First-principles data

Crystal, Case, Functional, Remark, Result
reaction Rh(Me-amd)(CO)2* → Rh(CO)2* + Me-amd* on Rh(111) precovered with 7.6 CO per nm², "1.57 nm² cell, Me-amd: N,N'-dimethylacetamidinate", rev-vdW-DF2, this method missed its lab check on clean surfaces' barriers, activation energy from the adsorbed reactant 0.42 eV
surface reaction CH3CH2I_ads → CH2CH2I_ads + H_ads on Mo(110) with 1.8 × 10¹⁴ cm⁻² of preadsorbed CH2CHCHCH2, periodic surface cell of 1.12 square nanometres, optB88-vdW//rev-vdW-DF2, the same calculation in rev-vdW-DF2 missed its lab check on clean surfaces' barriers; the layer has a lower arrangement that the search missed; the saddle is mainly another motion than the bond's breaking; further bonds break past the saddle, activation energy from the adsorbed reactant 0.13 eV
surface reaction CH3CH2OH_ads → CH3CHOH_ads + H_ads on Ir(111) with 7.8 × 10¹⁴ cm⁻² of preadsorbed CO, periodic surface cell of 1.03 square nanometres, optB88-vdW//rev-vdW-DF2, "the same calculation in rev-vdW-DF2 missed its lab check on clean surfaces' barriers; the layer rearranges into a higher form than its reference, and a lower one may exist", "activation energy from the adsorbed reactant 1.20 eV; reverse activation energy relative to the separately adsorbed products 0.94 eV; energy of the activated complex relative to the reactant in the gas phase 0.57 eV; ΔΔE_TS (covered − clean, each vs. gas phase) 0.65 eV"
CH3OH* → CH3* + OH* on CO/Ru(10-15) (CO precoverage = 8.9 nm⁻²), periodic surface cell of 1.35 square nanometres, rev-vdW-DF2, "this method missed its lab check on clean surfaces' barriers; the layer rearranges into a higher form than its reference, and a lower one may exist; the search may have missed a lower arrangement of the layer", "activation energy from the adsorbed reactant 1.60 eV; reverse activation energy relative to the separately adsorbed products 2.11 eV; energy of the activated complex relative to the reactant in the gas phase 0.65 eV; ΔΔE_TS (covered − clean, each vs. gas phase) 0.49 eV"
reaction Ni(tmeda)Cl2* → Ni(CH3N(CH3)CH2CHN(CH3)CH3)Cl2* + H* on Al-terminated NiAl(100), tmeda: tetramethylethylenediamine, optB88-vdW//rev-vdW-DF2, "the same calculation in rev-vdW-DF2 missed its lab check; the barrier may be far too high, as the path may not begin at the reactant's lowest pose; it probably has a faster way to split", activation energy from the adsorbed reactant 1.47 eV; energy of the activated complex relative to the reactant in the gas phase -3.85 eV
Co(PF3)2* → Co(PF3)* + PF3* on Co/Si-terminated CoSi2(110), -, RPBE//rev-vdW-DF2, -, activation energy from the adsorbed reactant 0.47 eV
reaction Al(EtCp)Cl2* → Al(EtCp)Cl* + Cl* on Al/Ru-terminated RuAl(110), -, optB88-vdW//rev-vdW-DF2, "the same calculation in rev-vdW-DF2 missed its lab check; an adsorbate's ring lies on the surface, and has nearly left its metal", activation energy from the adsorbed reactant 0.43 eV
decomposition of SiCl2N(CH3)2* into SiClN(CH3)2* and Cl* over Ni/Si-terminated NiSi(010) (lattice constants ordered b < a < c), -, rev-vdW-DF2, "this method missed its lab check; the barrier may be too low, as DFT didn't follow the whole path", activation energy from the adsorbed reactant 0.21 eV
reaction Al(CH3)3* → Al(CH3)2* + CH3* on Al-terminated θ-CuAl2(001) precovered with 2.2 Me-amd per nm², "1.83 nm² cell, Me-amd: N,N'-dimethylacetamidinate", rev-vdW-DF2, this method missed its lab check on clean surfaces' barriers; the layer has a lower arrangement that the search missed, activation energy from the adsorbed reactant 0.41 eV; reverse activation energy relative to the separately adsorbed products 0.65 eV; energy of the activated complex relative to the reactant in the gas phase -0.72 eV